| crystal | space group | system | functional | remark | result |
|---|---|---|---|---|---|
| orthorhombic FeSrSbO5 | Pbam, no. 55 | - | r2SCAN meta-GGA | - | weighted surface energy of the Wulff shape 0.85 J/m2; flatness of the minimum-surface-energy crystal shape 1.65; elongation of the equilibrium morphology 1.151; energy of formation for a particle 5 nanometres in size -1.960 eV per atom |
| rhombohedral HgDy4Se2 | R-3m, no. 166 | face: (0 1 8) | r2SCAN+rVV10 | - | weighted surface energy of the Wulff shape 0.97 J/m2; flatness of the minimum-surface-energy crystal shape 1; elongation of the equilibrium morphology 1.07; equilibrium crystal shape (ECS) sphericity Ψ 0.88; energy of formation for a particle 5 nanometres in size -1.089 eV per atom |
| CaZnIn | Pnma | - | r2SCAN meta-GGA | - | weighted surface energy of the Wulff shape 0.79 J/m2; Wulff area ratio A_{hkl}/A_total for the dominant form 43 %; flatness of the minimum-surface-energy crystal shape 1.089; elongation of the equilibrium morphology 1.21; equilibrium crystal shape (ECS) sphericity Ψ 0.92; energy of formation for a particle 5 nanometres in size -0.318 eV per atom |
| tetragonal ordered ZnTe0.8Se0.2 | I-4, no. 82 | - | r2SCAN+rVV10 | - | weighted surface energy of the Wulff shape 0.46 J/m2; Wulff area ratio A_{hkl}/A_total for the dominant form 67 %; flatness of the minimum-surface-energy crystal shape 1; elongation of the equilibrium morphology 1; equilibrium crystal shape (ECS) sphericity Ψ 0.90; energy of formation for a particle 5 nanometres in size -0.482 eV per atom |
| Cr3Si-type V3Ge | - | - | GGA-PBEsol | - | weighted surface energy of the Wulff shape 2.54 J/m2; Wulff area ratio A_{hkl}/A_total for the dominant form 49 %; flatness of the minimum-surface-energy crystal shape 1; elongation of the equilibrium morphology 1; equilibrium crystal shape (ECS) sphericity Ψ 0.98; energy of formation for a particle 5 nanometres in size -0.134 eV per atom |
| tetragonal SnSc4S2 | I41/amd, no. 141 | - | r2SCAN+rVV10 | - | weighted surface energy of the Wulff shape 1.186 J/m2; Wulff area ratio A_{hkl}/A_total for the dominant form 22 %; flatness of the minimum-surface-energy crystal shape 1; elongation of the equilibrium morphology 1.05; equilibrium crystal shape (ECS) sphericity Ψ 0.97; energy of formation for a particle 5 nanometres in size -1.184 eV per atom |
| orthorhombic Zr2SeS2 | Fddd, no. 70 | - | r2SCAN+rVV10 | - | weighted surface energy of the Wulff shape 0.79 J/m2; Wulff area ratio A_{hkl}/A_total for the dominant form 36 %; flatness of the minimum-surface-energy crystal shape 1.021; elongation of the equilibrium morphology 1.16; energy of formation for a particle 5 nanometres in size -1.642 eV per atom |
| Mn3Fe | Immm | - | r2SCAN meta-GGA | - | weighted surface energy of the Wulff shape 1.991 J/m2; Wulff area ratio A_{hkl}/A_total for the dominant form 25 %; flatness of the minimum-surface-energy crystal shape 1.04; elongation of the equilibrium morphology 1.03; equilibrium crystal shape (ECS) sphericity Ψ 0.95; energy of formation for a particle 5 nanometres in size 0.244 eV per atom |
| hexagonal Pd5GeSb | P63, no. 173 | - | r2SCAN+rVV10 | with most of the surface rearranged | weighted surface energy of the Wulff shape 1.53 J/m2; Wulff area ratio A_{hkl}/A_total for the dominant form 22 %; flatness of the minimum-surface-energy crystal shape 1; elongation of the equilibrium morphology 1.01; equilibrium crystal shape (ECS) sphericity Ψ 0.98; energy of formation for a particle 5 nanometres in size -0.273 eV per atom |
| TiTa4W3 | R3m | - | r2SCAN meta-GGA | - | weighted surface energy of the Wulff shape 2.89 J/m2; flatness of the minimum-surface-energy crystal shape 1.004; elongation of the equilibrium morphology 1; equilibrium crystal shape (ECS) sphericity Ψ 0.95; energy of formation for a particle 5 nanometres in size 0.355 eV per atom |
| tetragonal PtBa3O4 | I4/mmm, no. 139 | face: (1 1 0) | r2SCAN+rVV10 | - | weighted surface energy of the Wulff shape 1.02 J/m2; Wulff area ratio A_{hkl}/A_total for the dominant form 45 %; flatness of the minimum-surface-energy crystal shape 1.26; elongation of the equilibrium morphology 1; equilibrium crystal shape (ECS) sphericity Ψ 0.96; energy of formation for a particle 5 nanometres in size -2.205 eV per atom |
| monoclinic In4Se3S2 | C2/m, no. 12 | - | r2SCAN+rVV10 | - | weighted surface energy of the Wulff shape 0.34 J/m2; Wulff area ratio A_{hkl}/A_total for the dominant form 25 %; flatness of the minimum-surface-energy crystal shape 1.13; elongation of the equilibrium morphology 1.215; equilibrium crystal shape (ECS) sphericity Ψ 0.90; energy of formation for a particle 5 nanometres in size -0.536 eV per atom |
| orthorhombic Bi2Ca3O | Pbam, no. 55 | - | r2SCAN+rVV10 | - | weighted surface energy of the Wulff shape 0.66 J/m2; Wulff area ratio A_{hkl}/A_total for the dominant form 35 %; flatness of the minimum-surface-energy crystal shape 1.11; elongation of the equilibrium morphology 1.03; equilibrium crystal shape (ECS) sphericity Ψ 0.94; energy of formation for a particle 5 nanometres in size -1.469 eV per atom |
| rhombohedral ZnZr6N | R-3, no. 148 | - | r2SCAN meta-GGA | - | weighted surface energy of the Wulff shape 1.638 J/m2; Wulff area ratio A_{hkl}/A_total for the dominant form 43 %; flatness of the minimum-surface-energy crystal shape 1.06; elongation of the equilibrium morphology 1; equilibrium crystal shape (ECS) sphericity Ψ 0.95; energy of formation for a particle 5 nanometres in size -0.233 eV per atom |
| triclinic HgCu2O4 | P-1, no. 2 | - | r2SCAN+rVV10 | - | weighted surface energy of the Wulff shape 0.56 J/m2; Wulff area ratio A_{hkl}/A_total for the dominant form 34 %; flatness of the minimum-surface-energy crystal shape 2.164; elongation of the equilibrium morphology 1.63; equilibrium crystal shape (ECS) sphericity Ψ 0.74; energy of formation for a particle 5 nanometres in size -0.444 eV per atom |
| CuAl2-type Sn2Fe | - | - | GGA-PBEsol | - | weighted surface energy of the Wulff shape 1.00 J/m2; flatness of the minimum-surface-energy crystal shape 1.133; elongation of the equilibrium morphology 1; equilibrium crystal shape (ECS) sphericity Ψ 0.94; energy of formation for a particle 5 nanometres in size 0.101 eV per atom |
| orthorhombic Ga8Ag3Ca3 | Immm, no. 71 | - | r2SCAN meta-GGA | - | weighted surface energy of the Wulff shape 0.97 J/m2; Wulff area ratio A_{hkl}/A_total for the dominant form 26 %; flatness of the minimum-surface-energy crystal shape 1.02; elongation of the equilibrium morphology 1.02; equilibrium crystal shape (ECS) sphericity Ψ 0.97; energy of formation for a particle 5 nanometres in size -0.284 eV per atom |
| trigonal CuRh2 | P-3m1, no. 164 | - | r2SCAN meta-GGA | - | weighted surface energy of the Wulff shape 2.048 J/m2; Wulff area ratio A_{hkl}/A_total for the dominant form 41 %; flatness of the minimum-surface-energy crystal shape 1.13; elongation of the equilibrium morphology 1; equilibrium crystal shape (ECS) sphericity Ψ 0.93; energy of formation for a particle 5 nanometres in size 0.248 eV per atom |
| monoclinic Hf3C2 | C2/m, no. 12 | - | r2SCAN+rVV10 | - | weighted surface energy of the Wulff shape 2.45 J/m2; Wulff area ratio A_{hkl}/A_total for the dominant form 56 %; flatness of the minimum-surface-energy crystal shape 1.05; elongation of the equilibrium morphology 1.02; equilibrium crystal shape (ECS) sphericity Ψ 0.86; energy of formation for a particle 5 nanometres in size -0.638 eV per atom |
| monoclinic Zr4CN3 | C2/m, no. 12 | - | r2SCAN meta-GGA | - | weighted surface energy of the Wulff shape 1.64 J/m2; flatness of the minimum-surface-energy crystal shape 1.005; elongation of the equilibrium morphology 1.01; equilibrium crystal shape (ECS) sphericity Ψ 0.81; energy of formation for a particle 5 nanometres in size -1.557 eV per atom |
| cubic ZnZr3C | Pm-3m, no. 221 | - | r2SCAN meta-GGA | - | weighted surface energy of the Wulff shape 1.90 J/m2; Wulff area ratio A_{hkl}/A_total for the dominant form 60 %; flatness of the minimum-surface-energy crystal shape 1; elongation of the equilibrium morphology 1; equilibrium crystal shape (ECS) sphericity Ψ 0.93; energy of formation for a particle 5 nanometres in size -0.213 eV per atom |
| monoclinic MgTeO4 | P21/c, no. 14 | - | r2SCAN+rVV10 | - | weighted surface energy of the Wulff shape 1.50 J/m2; Wulff area ratio A_{hkl}/A_total for the dominant form 35 %; flatness of the minimum-surface-energy crystal shape 1.02; elongation of the equilibrium morphology 1.41; equilibrium crystal shape (ECS) sphericity Ψ 0.92; energy of formation for a particle 5 nanometres in size -1.708 eV per atom |
| Al2CaO4-II | - | - | r2SCAN meta-GGA | with most of the surface rearranged | weighted surface energy of the Wulff shape 1.53 J/m2; Wulff area ratio A_{hkl}/A_total for the dominant form 14 %; flatness of the minimum-surface-energy crystal shape 1.13; elongation of the equilibrium morphology 1.04; equilibrium crystal shape (ECS) sphericity Ψ 0.96; energy of formation for a particle 5 nanometres in size -3.167 eV per atom |
| triclinic LiGeTe2 | P-1, no. 2 | - | r2SCAN meta-GGA | - | weighted surface energy of the Wulff shape 0.19 J/m2; Wulff area ratio A_{hkl}/A_total for the dominant form 41 %; flatness of the minimum-surface-energy crystal shape 1.507; elongation of the equilibrium morphology 1.86; energy of formation for a particle 5 nanometres in size -0.444 eV per atom |